75SiO2–16.2B2O3–8.8Al2O3 glass (mol%) | r2SCAN+rVV10 (remark: a learned potential made the glass) | mass per unit volume 2.169 g/cm3 | Young's modulus E 54.4 GPa | average cation CN 3.75 | average bond distance 1.584 Å | E_form -2.88 eV atom⁻¹
amorphous Al52Si27Ti11Hf10 oxide | r2SCAN meta-GGA (remark: a learned potential made the glass) | ε(0) 8.27
Hf0.68Y0.32O0.808N0.688 glass | r2SCAN meta-GGA (remark: a learned potential made the glass) | ε(0) 22.8
62SiO2–22TiO2–16CaO glass (mol%) | r2SCAN with HSE06's shift (remark: a learned potential made the glass) | calculated band gap energy by the Tauc method 4.67 eV | index of refraction at 633 nm 1.703
As24Ge11.5Ga10Se54.5 glass | r2SCAN+D3 (remark: a learned potential made the glass) | E_form -0.201 eV atom⁻¹
36.5Al2O3–54HfO2–9.5Ta2O5 glass (mol%) | r2SCAN meta-GGA (remark: a learned potential made the glass) | ε(0) 13.4
Hf0.6Al0.2Zr0.14Si0.06O0.778N0.748 glass | r2SCAN with HSE06's shift (remark: a learned potential made the glass) | calculated band gap energy by the Tauc method 3.22 eV | index of refraction at 633 nm 2.376
Ge9Te77Se14 glass | r2SCAN+rVV10 (remark: a learned potential made the glass) | mass per unit volume 5.432 g/cm3 | Young's modulus E 18.9 GPa | average coordination number 2.34 | average bond distance 2.711 Å | E_form 0.0651 eV atom⁻¹
49.3Ta2O5–50.7TiO2 glass (mol%) | r2SCAN+rVV10 (remark: a learned potential made the glass) | mass per unit volume 6.622 g/cm3 | Young's modulus E 101 GPa | average cation CN 5.65 | average bond distance 1.956 Å | E_form -3.10 eV atom⁻¹
C86N8Si6 glass (2.513 g/cm3) | r2SCAN+rVV10 (remark: a learned potential made the glass) | Young's modulus E 323 GPa | average coordination number 3.23 | average bond distance 1.514 Å | E_form 0.484 eV atom⁻¹ | hydrostatic pressure -0.43 GPa
amorphous Ta51Ti49 oxide | r2SCAN+rVV10 (remark: a learned potential made the glass) | mass per unit volume 6.118 g/cm3 | Young's modulus E 104 GPa | average cation CN 5.66 | average bond distance 1.944 Å | E_form -3.14 eV atom⁻¹
amorphous Nb33Al29Ti20Ge18 oxide | r2SCAN+rVV10 (remark: a learned potential made the glass) | mass per unit volume 4.087 g/cm3 | Young's modulus E 99.7 GPa | average cation CN 5.06 | average bond distance 1.886 Å | E_form -2.81 eV atom⁻¹
As19Te52.6Se28.4 glass | a learned potential | density (d) 5.142 g/cm3 | atomic density 29.83 atoms/nm³ | average coordination number 2.323
Ge14Se72S14 glass | r2SCAN with HSE06's shift (remark: a learned potential made the glass) | index of refraction at 1550 nm 2.435
50.6SiO2–20.5Al2O3–28.9SrO glass (mol%) | r2SCAN with HSE06's shift (remark: a learned potential made the glass) | calculated band gap energy by the Tauc method 6.20 eV | index of refraction at 633 nm 1.584
amorphous Hf84Al16 oxide | r2SCAN with HSE06's shift (remark: a learned potential made the glass) | calculated band gap energy by the Tauc method 5.49 eV | index of refraction at 633 nm 2.049
Si18S82 glass | a learned potential | density (d) 1.749 g/cm3 | atomic density 33.60 atoms/nm³ | average coordination number 2.365
Hf0.95Al0.05O1.587N0.258 glass | r2SCAN meta-GGA (remark: a learned potential made the glass) | ε(0) 21.6
23.5La2O3–38.3TiO2–21HfO2–17.3SiO2 glass (mol%) | r2SCAN meta-GGA (remark: a learned potential made the glass) | ε(0) 19.5
Sb30Ge9Se61 glass | r2SCAN with HSE06's shift (remark: a learned potential made the glass; this method failed a lab check: Tauc gap, between like materials) | calculated band gap energy by the Tauc method 1.52 eV
Si0.6La0.24Al0.16O0.57N0.82 glass | r2SCAN+rVV10 (remark: a learned potential made the glass) | mass per unit volume 4.056 g/cm3 | Young's modulus E 142 GPa | average cation CN 4.76 | average bond distance 2.046 Å | E_form -2.07 eV atom⁻¹
amorphous Ge44Te56 | r2SCAN+rVV10 (remark: a learned potential made the glass) | mass per unit volume 5.463 g/cm3 | Young's modulus E 26.4 GPa | average coordination number 2.93 | average bond distance 2.708 Å | E_form 0.0590 eV atom⁻¹
Ge34S33Te33 glass | r2SCAN with HSE06's shift (remark: a learned potential made the glass; this method failed a lab check: Tauc gap, between like materials) | calculated band gap energy by the Tauc method 0.904 eV
Sn6Te74Se20 glass | r2SCAN with HSE06's shift (remark: a learned potential made the glass; this method failed a lab check: Tauc gap, between like materials) | calculated band gap energy by the Tauc method 0.579 eV
Si0.65Al0.35O0.765N0.706 glass | r2SCAN+rVV10 (remark: a learned potential made the glass) | mass per unit volume 2.937 g/cm3 | Young's modulus E 175 GPa | average cation CN 4.08 | average bond distance 1.748 Å | E_form -2.07 eV atom⁻¹
42.6In2O3–33.8GeO2–19.1MgO–4.4Al2O3 glass (mol%) | r2SCAN with HSE06's shift (remark: a learned potential made the glass) | index of refraction at 633 nm 1.959
amorphous Ga50Sn32In18 oxide | r2SCAN+rVV10 (remark: a learned potential made the glass) | mass per unit volume 6.150 g/cm3 | Young's modulus E 132 GPa | average cation CN 5.25 | average bond distance 2.012 Å | E_form -1.88 eV atom⁻¹
78.9SiO2–8.1Al2O3–13SrO glass (mol%) | r2SCAN+rVV10 (remark: a learned potential made the glass) | mass per unit volume 2.707 g/cm3 | Young's modulus E 73.9 GPa | average cation CN 4.36 | average bond distance 1.840 Å | E_form -3.07 eV atom⁻¹
Hf0.8Al0.2O0.834N0.711 glass | r2SCAN meta-GGA (remark: a learned potential made the glass) | ε(0) 21.6
41.8La2O3–58.2TiO2 glass (mol%) | r2SCAN+rVV10 (remark: a learned potential made the glass) | mass per unit volume 5.521 g/cm3 | Young's modulus E 90.2 GPa | average cation CN 6.52 | average bond distance 2.310 Å | E_form -3.63 eV atom⁻¹
63.9Al2O3–23TiO2–13.1HfO2 glass (mol%) | r2SCAN with HSE06's shift (remark: a learned potential made the glass) | calculated band gap energy by the Tauc method 4.16 eV | index of refraction at 633 nm 1.843
86.9In2O3–13.1HfO2 glass (mol%) | r2SCAN meta-GGA (remark: a learned potential made the glass) | ε(0) 16.6